First-principles data

Ta_3 on Si(111):CH3, one CH3 per outermost Si atom, lowest-energy geometry found, no chemical reaction with the support | r²SCAN+rVV10 (remark: this method missed its lab check; may include a change of the surface itself; rests on an intact structure that is metastable against reacting with the surface) | per-atom dissociation energy of the supported cluster into isolated adatoms 3.43 eV | E_(N−1) + E1 − EN (adsorbed clusters and isolated adatom) 5.84 eV | energy per atom relative to the bulk metal 4.62 eV | binding energy per atom relative to free atoms (positive = bound) 3.69 eV
a 3-atom Ir cluster on hydroxylated α-Al2O3(0001), with 15.3 bridging OH per nm², lowest form found, unreacted with the surface | DFT (PBEsol) (remark: the same calculation in r2SCAN+rVV10 missed its lab check) | per-atom dissociation energy of the supported cluster into isolated adatoms 2.44 eV | E_(N−1) + E1 − EN (adsorbed clusters and isolated adatom) 3.67 eV | energy per atom relative to the bulk metal 4.19 eV | binding energy per atom relative to free atoms (positive = bound) 4.18 eV
5-atom Pd cluster on TiN(111) terminated by a complete NH layer at the positions of the next N layer, lowest-energy geometry found, no chemical reaction with the support | DFT (PBEsol) (remark: the same calculation in r2SCAN+rVV10 missed its lab check; an idealized termination) | per-atom dissociation energy of the supported cluster into isolated adatoms 1.00 eV | E_(N−1) + E1 − EN (adsorbed clusters and isolated adatom) 1.42 eV | energy per atom relative to the bulk metal 1.87 eV | binding energy per atom relative to free atoms (positive = bound) 2.58 eV | fragmentation energy, N → 3 + 2 atoms, both fragments adsorbed 2.60 eV
In_4 on α-cristobalite SiO2(101) with 4.9 F/nm², lowest-energy geometry found, no chemical reaction with the support | r²SCAN+rVV10 (remark: this method missed its lab check) | per-atom dissociation energy of the supported cluster into isolated adatoms 1.11 eV | binding energy per atom relative to free atoms (positive = bound) 1.40 eV | fragmentation energy, N → 2 + 2 atoms, both fragments adsorbed 2.04 eV